DFT results

At the the study of doping limits (r2SCAN+rVV10, against HSE06's band edges) level, SnGe7Te8 (space group R3m) shows an n-type dopability limit below the conduction-band minimum (CBM) of 0.69 eV and a p-type Fermi-level pinning energy above the valence-band maximum of -0.62 eV.